DFT results

GaPdSrBa (space group R3m, no. 160) was studied in DFT-LDA, where its formation energy equals -0.52 eV atom⁻¹.

Within HSE06 hybrid DFT, LiPd₃Pt₂ (space group P4/mmm, no. 123) is found to have an average volume per atom of 14.4 Å3/atom.

Within revM11, Na₄Cs₄PoTe₃ (space group I4mm, no. 107) is found to have a calculated E_g (direct) of 6.267 eV.

BeZn3S4 (space group P3m1) was studied in r2SCAN meta-GGA, where its hole effective mass m_h* harmonically averaged over directions equals 0.533 m₀.